Computed values

* wurtzite AlN with Nd on 4.17% of the cation sites, stress-free, one quasi-random Al46Nd2N48 cell, single domain: r2SCAN (remark: not checked against measurements) elastic constant C11 374 GPa, elastic constant C12 135 GPa, elastic constant C13 107 GPa, elastic constant C33 360 GPa, elastic constant C44 111 GPa
* Ti-doped polar orthorhombic HfO2 (Pca2₁) with Ti on 12.5% of cation sites, film orientation (111), biaxial strain 0%, alloy model: one Hf28Ti4O64 SQS, domain state: single, tensor axes: 1 = long axis, 3 = P direction from the fluorite reference: r2SCAN (remark: not checked against measurements) elastic constant C11 259 GPa, elastic constant C22 386 GPa, elastic constant C33 381 GPa, elastic constant C23 109 GPa, elastic constant C13 51 GPa, elastic constant C12 88 GPa